DFT results

K_{Cs} in tetragonal CsMn₂P₂ (No. 139) (1 out of 5) was studied in GGA-PBE, where its DOS near E_F (about ±0.4 eV) equals 0.640 states/eV per atom, its spin polarization near the Fermi level equals -60.67 %, its net spin magnetic moment per cell equals 17.9 Bohr magnetons and its largest atomic spin magnetic moment equals 1.794 Bohr magnetons.
Within LDA, Cᵢ× in hexagonal Nb₃S₄ (No. 176) (28 atoms per supercell) is found to have a DOS near E_F (about ±0.4 eV) of 0.320 states/eV per atom.
Within r²SCAN, Sb_{Si} in A15 V₃Si (1 out of 8) is found to have a DOS near E_F (about ±0.4 eV) of 1.124 states/eV per atom.
As_{Si} (next to 5 Co and 3 Fe) in rhombohedral Fe₃Co₃Si₂ (No. 160) (dopant: As, 12.5%) was studied in GGA-PBEsol (remark: doubtful), where its DOS near E_F (about ±0.4 eV) equals 0.633 states/eV per atom and its spin polarization near the Fermi level equals -24.97 %.